| Crystal | Space group | Case | Method | Remark | Substitution energy [eV] |
|---|---|---|---|---|---|
| Sn2Ge6Se7Te | Cm, #8 | substitutional aluminum on the germanium site (site 1 of 5), 1 out of 12 | rVV10 | - | -0.06 |
| Zn2TiO4 | P4322 | P substituting for O (next to 1 Ti and 3 Zn), 1 in 16 | r²SCAN | - | 5.94 |
| RhTe6Br3 | R-3c, #167 | substitutional sulfur on the bromine site, 1 out of 12 | rVV10 | - | 1.47 |
| Ti6ZnBi intermetallic | Pm-3, #200 | substitutional magnesium on the bismuth site, 1 out of 4 | HSE | - | 1.69 |
| magnesium phosphide (Mg5P8) | C2/m, #12 | substitutional sodium on the magnesium site (site 3 of 3), 1 out of 20 | r²SCAN | - | 1.29 |
| 1T-SnSe2 | P-3m1, #164 | substitutional molybdenum on the tin site, 1 out of 9 | HSE | doubtful: it includes the strain energy of another functional's geometry | 1.15 |
| IrRh2Pt intermetallic | P4/mmm, #123 | substitutional manganese on the rhodium site, 1 out of 16 | r2SCAN+rVV10 | - | -1.09 |
| Sc7In | Fm-3m | Hf substituting for Sc (next to 2 In and 10 Sc), 1 in 28 | r2SCAN-L | doubtful: it includes the strain energy of another functional's geometry | 0.25 |